crystal & space group & case & method & remark & formation energy from the elements [eV per atom] & experiment \\
\hline
Sr$_{2}$TiZrSe$_{6}$ & P4/mmm & - & LAK & doubtful: it includes the strain energy of another functional's geometry & -1.4 & - \\
La$_{2}$RhZn & P4/mmm & - & DFT-PBE & - & -0.5 & - \\
ZnSiO3 & Ibam & started as C2/c & SevenNet-0 (machine-learned potential) & - & -2.3 & ZnSiO3 (phase not stated): formation enthalpy -1260 kJ/mol (298 K) \\
AuSbTe$_{2}$ & R$\bar{3}$m & - & DFT-PBE & - & -0.1 & - \\
Ca$_{3}$BPO$_{3}$ & P6$_{3}$/mmc & - & DFT-PBEsol & - & -2.4 & - \\
SrCaZr$_{2}$O$_{6}$ & P4/mmm & - & DFT-PBEsol & - & -3.3 & - \\
1T-SnSSe & - & - & optB88-vdW & - & -0.4 & - \\
PdBi$_{2}$MnO$_{6}$ & C2/c & - & PBE+U & - & -1.5 & - \\
NbAl & P4/mmm & - & DFT-PBE & - & -0.3 & - \\
Ir$_{2}$RuCuAl$_{8}$ & Cmmm & - & SevenNet-0 (machine-learned potential) & - & -0.6 & - \\
In$_{3}$GaO$_{6}$ & R3 & - & DFT-PBEsol & - & -1.7 & - \\
CuAu-ordered AgInSe2 & P-4m2 & - & r2SCAN+rVV10 & - & -0.5 & AgInSe2 (I-42d): formation enthalpy -241.8 kJ/mol, or -0.6265 eV/atom \\
NbMnSi$_{2}$ & Pmn2$_{1}$ & - & DFT-PBEsol & - & -0.5 & - \\
SbNbO$_{4}$ & Cmmm & - & DFT-r2SCAN & doubtful: it includes the strain energy of another functional's geometry & -2.1 & - \\
SnGe3Te4 & Cm & - & SevenNet-l3i5 (machine-learned potential) & - & -0.1 & - \\
TiHfC$_{2}$ & P4/mmm & - & MACE-MPA-0 (machine-learned potential) & - & -0.9 & - \\
MgGeN$_{2}$ (magnesium germanium nitride) & P3m1 & - & PBE+D3(BJ) & - & -0.4 & - \\
Cd3SSeTe & P3m1 & - & DFT-PBE & - & -0.6 & - \\
V$_{3}$Al$_{2}$N & P4$_{1}$32 & - & PET-OMat-S (machine-learned potential) & - & -0.6 & - \\
NaCrNbS$_{4}$ & P2/m & - & PET-OMat-S (machine-learned potential) & - & -1.0 & - \\
CdSn2ZnO4 & Imm2 & - & r2SCAN+D3(BJ) & - & -1.2 & - \\
PtNi$_{3}$GeSi$_{3}$ & Pm & - & SevenNet-0 (machine-learned potential) & - & -0.5 & - \\
CdHgZn$_{2}$S$_{4}$ & Cm & - & DFT-PBEsol & - & -0.6 & - \\
Zr$_{2}$SSe$_{3}$ & - & 2D form & MACE-MPA-0 (machine-learned potential) & - & -1.3 & - \\
InB2N2P & P3m1 & - & rev-vdW-DF2 & - & -0.5 & - \\
TiMoSi$_{4}$ & F222 & - & DFT-PBEsol & - & -0.6 & - \\
NbMo & Pm$\bar{3}$m & - & SevenNet-l3i5 (machine-learned potential) & - & -0.1 & - \\
Ag2AlBC2 & P-6m2 & - & DFT-PBEsol & - & 0.8 & - \\
GdPd2Cd4 & P42/mnm & - & PBE+U & - & -0.4 & - \\
Sc2Hf2Al3 & P6/mmm & - & DFT-PBEsol & - & -0.4 & - \\
TaVN2 & P4/mmm & - & DFT-PBEsol & - & -1.1 & - \\
ZrSn$_{2}$PtTe$_{8}$ & C2/m & - & rSCAN & doubtful: it includes the strain energy of another functional's geometry & -0.4 & - \\